## bare Ru(0001) surface, RuO4 adsorbed on a full inhibitor layer of butyltrihydroxysilane (bound by Si(nBu)(OH)3 → SiC4H11O3* + ½ H2; 5.1 per nm²), less one molecule per cell,, cell footprint 1.57 nm², gas pressure set to 10 Pa
transition-state theory on optB88-vdW//r2SCAN+rVV10 results
remark: not checked against measurements; the adsorbed precursor is ionized, so this holds only at about one per cell; the reference layer relaxed to a lower form; with estimated vibrations
log10(θ) at adsorption-desorption equilibrium for the intact molecule, 250 °C, reactions ignored: -0.7

## a-HfO2 (6.7 OH/nm²), reaction HfCl4 → HfCl3* + Cl* at a full inhibitor layer of hexafluoroacetylacetone (enol) (bound by Hhfac + OH* → C5HO2F6* + H2O; 2.5 per nm²), less one molecule per cell,, 1.19 nm² surface unit cell
rev-vdW-DF2//r2SCAN+rVV10 results
remark: not checked against measurements; one patch of a glass that a learned potential made; the reference layer relaxed to a lower form
ETS relative to the separated reactants: -0.69 eV
activation barrier from the adsorbed state: 0.37 eV
ΔETS = ETS(with inhibitor) − ETS(without inhibitor), best site on each surface: 1.07 eV
reaction energy before product desorption, relative to the separated reactants: -1.43 eV

## (2×1) oxygen-covered W(110) surface (½ ML in threefold sites), reaction Ru(EtCp)2 → C14H17Ru* + H* (by C-H scission, on the surface's metal atoms; Ru(EtCp)2 = bis(ethylcyclopentadienyl)ruthenium) at a full inhibitor layer of aniline (bound by aniline → C6H6N* + ½ H2; 3.5 per nm²), 1.70 nm² surface unit cell
optB88-vdW//r2SCAN+rVV10 results
remark: not checked against measurements; an unconfirmed saddle; the inhibitors move aside, over an unknown barrier
ETS relative to the separated reactants: 1.85 eV
activation barrier from the adsorbed state: 2.51 eV
ΔETS = ETS(with inhibitor) − ETS(without inhibitor), best site on each surface: 2.25 eV

## clean TiN(100), tricarbonyl(trimethylenemethane)ruthenium adsorbed on a full inhibitor layer of butanoic acid (bound by nPrCOOH → C4H7O2* + ½ H2; 5.6 per nm²), 1.78 nm² surface unit cell
optB88-vdW//r2SCAN+rVV10 results
remark: not checked against measurements; its electronic state is in doubt
E_ads of the molecule (negative = bound): -0.61 eV

## a-SiO2 (4.1 OH/nm²), reaction O-H* + CoCp(CO)2 → O-Co(CO)2* + CpH (CoCp(CO)2 = dicarbonyl(cyclopentadienyl)cobalt) at a full inhibitor layer of bis(dimethylamino)dimethylsilane (bound by SiMe2(NMe2)2 + H* → SiC4H12N* + C2H7N; 2.1 per nm²), cell footprint 1.45 nm², gas pressure set to 10 Pa
transition-state theory on optB88-vdW//r2SCAN+rVV10 results
remark: not checked against measurements; one patch of a glass that a learned potential made; the slab has a lower form; with estimated vibrations
log10 of the first-order rate constant for reaction of the adsorbed species, in s⁻¹, at 250 °C: -7.2

## bare Cu(111) surface, reaction Ru(EtCp)2 → C14H17Ru* + H* (by C-H scission; Ru(EtCp)2 = bis(ethylcyclopentadienyl)ruthenium) at a full inhibitor layer of (dimethylamino)dimethyl(octyl)silane (bound by SiMe2(nOct)(NMe2) → SiC12H28N* + ½ H2; 1.3 per nm²), cell footprint 1.48 nm², gas pressure set to 10 Pa
transition-state theory on r2SCAN+rVV10 results
remark: not checked against measurements; an unconfirmed saddle; the inhibitors move aside, over an unknown barrier; with estimated vibrations
kB T² d ln k/dT for the reaction from the adsorbed state at 250 °C: 1.56 eV
log10 of the forward prefactor in s⁻¹ at 250 °C, with the adsorbed state as the initial state: 13.9
log10 of the first-order rate constant for reaction of the adsorbed species, in s⁻¹, at 250 °C: -1.2
log10 of the rate constant of the reverse reaction in s⁻¹ at 250 °C: 2.8
log10 of the reactive sticking probability at 250 °C: -13.3